Calculated properties

compound; symmetry; system; theory; remark; result; observed
TaMnNiPt; Pmmm, no. 47; -; r²SCAN; -; field gradient's asymmetry (Ta) 0.72; -
Li2NbO3; P-1, no. 2; -; HSE06; -; calculated least direct gap 0.79 eV; -
bixbyite La2O3; -; electron transport; HSE06 with spin–orbit coupling; -; Seebeck coefficient at 300 K (doping 1e+21 per cm³) 2 μV/K; -
SrCoNi2; R-3m, no. 166; -; r2SCAN with spin–orbit coupling; -; "magnetic anisotropy constant -0.80 MJ/m³; magnetic anisotropy energy -0.12 meV per magnetic atom"; -
Y3PtAg2; P-3m1, no. 164; -; r²SCAN; -; "field gradient Vzz (Pt) -2.10 ×10²¹ V/m²; field gradient's asymmetry (Pt) 0.00; field gradient Vzz (Ag) 0.03 ×10²¹ V/m²"; -
cubic Cu3NbSe4(110)/cubic SiC2N4(110); -; -; r2SCAN+rVV10; -; "work of separation 0.42 J/m²; shortest distance across 1.94 Å"; -
Zr2At3Br3; P-62m, no. 189; -; r2SCAN shifted to the HSE06 gap with spin–orbit coupling; -; refractive index at 589 nm 2.21; -
Ag5AuGa2; Immm, no. 71; -; r²SCAN; -; "field gradient Vzz (Au) -11.5 ×10²¹ V/m²; field gradient's asymmetry (Au) 0.26; quadrupole coupling size (Au) 152 MHz; highest NQR line (Au) 76.7 MHz"; -
EuIrSi3; I4mm; -; r²SCAN; -; "rms displacement at 298 K (Eu, c) 0.073 Å; rms displacement at 298 K (Eu, perpendicular to c) 0.074 Å; rms displacement at 298 K (Ir, c) 0.057 Å; rms displacement at 298 K (Ir, perpendicular to c) 0.059 Å; rms displacement at 298 K (Si, c) 0.072 Å; rms displacement at 298 K (Si, perpendicular to c) 0.087 Å"; -
orthorhombic RuTe2; -; -; GW (G0W0 from r2SCAN); -; calculated band gap 0.8 eV; RuTe2 (phase not stated): band gap 0.25 eV
Y4MgAu; F-43m, no. 216; -; r²SCAN; -; "field gradient Vzz (Au) 47.2 ×10²¹ V/m²; field gradient's asymmetry (Au) 0.00"; -
fresnoite (Ba2TiSi2O8); -; Al replacing Ti (AlTi); r2SCAN with HSE06 band edges; -; "transition level above valence band (+3/+2) 0.19 eV; transition level below conduction band (+3/+2) 5.66 eV; transition level above valence band (+2/+1) 1.04 eV; transition level below conduction band (+2/+1) 4.81 eV; transition level above valence band (+1/0) 1.24 eV; transition level below conduction band (+1/0) 4.61 eV"; -
Pbca HfO2(010) on P4/nmm BiOF(001); -; -; r2SCAN+rVV10 with HSE06 band edges; this method missed its lab check; conduction offset (film less substrate) 1.34 eV; -
NiPdAu2; P4/mmm, no. 123; recoil-free γ-ray resonance absorption by gold-197; r²SCAN; -; "quadrupole splitting (Au) -0.21 mm/s; field gradient Vzz (Au) -1.83 ×10²¹ V/m²; field gradient's asymmetry (Au) 0.62"; -
Ca2IrAgN; P4/mmm, no. 123; recoil-free γ-ray resonance absorption by iridium-193; r²SCAN; -; "quadrupole splitting (Ir) -7.98 mm/s; field gradient Vzz (Ir) -51.7 ×10²¹ V/m²; field gradient's asymmetry (Ir) 0.00"; -
NbI3; C2/c, no. 15; -; r2SCAN+rVV10; -; "field gradient Vzz (Nb) -10.4 ×10²¹ V/m²; field gradient's asymmetry (Nb) 0.84; quadrupole coupling size (Nb) 80.7 MHz; highest NQR line (Nb) 12.7 MHz"; -